Simulation summary

At the r2SCAN level, Y2Ir4GaGe3 [P-4m2] shows an average QTAIM charge of Y of 1.84 e, an average QTAIM charge of Ir of -1.26 e, an average QTAIM charge of Ga of 0.51 e and an average QTAIM charge of Ge of 0.27 e. According to r²SCAN+rVV10, La2Te5Zr [Pnma] has an average QTAIM charge of La of 1.71 e, an average QTAIM charge of Zr of 1.78 e and an average QTAIM charge of Te of -1.04 e. At the r2SCAN level, Ga5Mg3Zn6 [Pmmn] shows an average QTAIM charge of Mg of 1.57 e, an average QTAIM charge of Zn of -0.28 e and an average QTAIM charge of Ga of -0.61 e. At the r²SCAN+rVV10 level, C8H8N2O3 [P-1] shows an average QTAIM charge of C of 0.47 e, an average QTAIM charge of H of 0.34 e, an average QTAIM charge of O of -1.26 e and an average QTAIM charge of N of -1.37 e. At the r2SCAN level, CoIr5Ti6 [Cmmm] shows an average QTAIM charge of Ti of 1.51 e, an average QTAIM charge of Co of -0.57 e and an average QTAIM charge of Ir of -1.69 e. At the r2SCAN level, Ag8La3Zn3 [C2/m] shows an average QTAIM charge of La of 1.51 e, an average QTAIM charge of Ag of -0.54 e and an average QTAIM charge of Zn of -0.07 e. At the r2SCAN level, Mg3PdZn [C2/m] shows an average QTAIM charge of Mg of 1.47 e, an average QTAIM charge of Pd of -2.73 e and an average QTAIM charge of Zn of -1.67 e. At the r²SCAN+U+rVV10 level, Br2CuFe2I6 [P-1] shows an average QTAIM charge of Cu of 0.54 e, an average QTAIM charge of Fe of 1.20 e, an average QTAIM charge of I of -0.33 e and an average QTAIM charge of Br of -0.47 e. At the r2SCAN level, GaPaTc2 [P4/mmm] shows an average QTAIM charge of Pa of 1.08 e, an average QTAIM charge of Tc of -0.48 e and an average QTAIM charge of Ga of -0.12 e. At the r²SCAN+U level, Mg14TiVO16 [Pmmm] shows an average QTAIM charge of Mg of 1.74 e, an average QTAIM charge of Ti of 1.51 e, an average QTAIM charge of V of 1.45 e and an average QTAIM charge of O of -1.71 e. At the r2SCAN level, Rh4SnAs3 [Imm2] shows an average QTAIM charge of Rh of -0.21 e, an average QTAIM charge of Sn of 0.68 e and an average QTAIM charge of As of 0.06 e. At the r2SCAN level, Bi2NiZr4 [I4/mcm] shows an average QTAIM charge of Zr of 1.06 e, an average QTAIM charge of Ni of -1.67 e and an average QTAIM charge of Bi of -1.29 e. According to r2SCAN, FeGeNU [P4/nmm] has an average QTAIM charge of U of 2.09 e, an average QTAIM charge of Fe of 0.22 e, an average QTAIM charge of Ge of -0.84 e and an average QTAIM charge of N of -1.47 e. At the r2SCAN level, CuZn2Ga8 [P4/mmm] shows an average QTAIM charge of Cu of -0.33 e, an average QTAIM charge of Zn of 0.11 e and an average QTAIM charge of Ga of 0.01 e. According to r2SCAN, HfRh8Sb2 [Immm] has an average QTAIM charge of Hf of 1.79 e, an average QTAIM charge of Rh of -0.38 e and an average QTAIM charge of Sb of 0.61 e. According to r2SCAN, GaNb2Ru3 [P4/mmm] has an average QTAIM charge of Nb of 1.22 e, an average QTAIM charge of Ru of -0.95 e and an average QTAIM charge of Ga of 0.40 e. According to r²SCAN+rVV10, Cd2RaSb2 [P-3m1] has an average QTAIM charge of Ra of 1.34 e, an average QTAIM charge of Cd of 0.34 e and an average QTAIM charge of Sb of -1.01 e. According to r2SCAN, C3Mo2Si3Ti4 [C2/c] has an average QTAIM charge of Ti of 1.53 e, an average QTAIM charge of Mo of 0.83 e, an average QTAIM charge of Si of -0.82 e and an average QTAIM charge of C of -1.77 e. At the r²SCAN+U level, CoK2O4Si [Pca21] shows an average QTAIM charge of K of 0.85 e, an average QTAIM charge of Co of 1.35 e, an average QTAIM charge of Si of 3.30 e and an average QTAIM charge of O of -1.58 e. At the r2SCAN level, V4RuIr3 [Pmc21] shows an average QTAIM charge of V of 1.19 e, an average QTAIM charge of Ru of -0.79 e and an average QTAIM charge of Ir of -1.33 e. According to r²SCAN+U, CaF6MgNi [P-31c] has an average QTAIM charge of Ca of 1.72 e, an average QTAIM charge of Mg of 1.79 e, an average QTAIM charge of Ni of 1.48 e and an average QTAIM charge of F of -0.83 e. According to r²SCAN+U, CuF6Li2Ni [P21/c] has an average QTAIM charge of Li of 0.92 e, an average QTAIM charge of Cu of 1.43 e, an average QTAIM charge of Ni of 1.49 e and an average QTAIM charge of F of -0.80 e. At the r²SCAN+rVV10 level, Rb2Te3Th [C2/m] shows an average QTAIM charge of Rb of 0.78 e, an average QTAIM charge of Th of 2.08 e and an average QTAIM charge of Te of -1.21 e. At the r2SCAN level, La4Pt3Rh [Pmm2] shows an average QTAIM charge of La of 1.45 e, an average QTAIM charge of Rh of -1.32 e and an average QTAIM charge of Pt of -1.50 e.